{"formula": "LiO6PbVZr", "sg": "No. 146", "xc": "r2SCAN, static, by perturbation theory", "directional maximum of static d_SHG for like polarizations [pm/V]": 28.24, "static powder SHG coefficient [pm/V]": 12.94}
{"formula": "ZrTaN", "sg": "P4/nmm", "xc": "r²SCAN", "total magnetic moment per atom [μB/atom]": 0.0}
{"formula": "O5Rb2Si2", "sg": "No. 15", "xc": "GGA-PBEsol", "bulk modulus B [GPa]": 27}
{"formula": "O4SbSc", "sg": "No. 65", "xc": "HSE", "calculated E_g^dir [eV]": 3.46}
{"formula": "AlBLiNaTe4", "sg": "No. 82", "xc": "B3LYP", "ε_s": 8}
{"formula": "CrGeO5Y", "sg": "No. 55", "xc": "r2SCAN+U", "maximum local moment m_max [μ_B]": 2.37, "magnetisation μ_0M [T]": 0.00, "FM stabilisation energy against the most favourable competing order [meV per magnetic atom]": -38}
{"formula": "NaO2Y", "sg": "No. 166", "xc": "r²SCAN", "calculated energy gap [eV]": 5.2}
{"formula": "Y2GaSi", "sg": "Amm2", "xc": "r²SCAN", "E_f [eV/atom]": -0.9}
{"formula": "AlAsO4", "sg": "No. 63", "xc": "an optimally tuned hybrid (PBE-based)", "tuned short-range Fock exchange fraction α [%]": 32.0, "mean-square spread of the Wannier orbital chosen for optimal tuning [Å²]": 0.86}
{"formula": "Hf3Nd3O14PbSb", "sg": "No. 152", "case": "temperature: 300", "xc": "r²SCAN", "four-phonon contribution to the total scattering rate of heat-carrying phonons at 300 K (BTE, r2SCAN) [%]": 17.0, "phonon MFP at 50% of cumulative κ_L at 300 K from the Boltzmann transport equation with r2SCAN [nm]": 1.9}
{"formula": "TiV2W", "sg": "Fm-3m", "xc": "r²SCAN", "maximum local moment m_max [μ_B]": 1.05, "magnetisation μ_0M [T]": 0.54, "magnitude of the spin polarisation P at the Fermi energy [%]": 42, "FM stabilisation energy against the most favourable competing order [meV per magnetic atom]": 23}
{"formula": "Li3Hf3Ta2Co5Ge5", "sg": "C2", "xc": "r2SCAN+rVV10", "elastic shear modulus [GPa]": 103, "modulus of elasticity in tension [GPa]": 256}
{"formula": "Bi24O41V2", "sg": "No. 16", "xc": "r²SCAN", "total magnetic moment per atom [μB/atom]": 0.0}
{"formula": "As8Ge8Ta7W", "sg": "No. 99", "xc": "r²SCAN", "elastic shear modulus [GPa]": 104, "modulus of elasticity in tension [GPa]": 257}
{"formula": "La5Mo4O16", "sg": "No. 1", "xc": "r2SCAN+U, quasi-harmonic to first order", "average linear thermal expansion coefficient at 300 K (r2SCAN+U) [10⁻⁶/K]": 8.2, "mean linear thermal expansion coefficient from 300 to 1000 K calculated with r2SCAN+U [10⁻⁶/K]": 9.2, "Grüneisen γ (r²SCAN+U, 300 K)": 1.30, "r2SCAN+U thermal pressure coefficient at 300 K [MPa/K]": 3.21}
{"formula": "Hf2Sb3", "sg": "P4/nmm", "case": "(111) surface", "xc": "r2SCAN+rVV10", "E_vac − E_F [eV]": 4.4}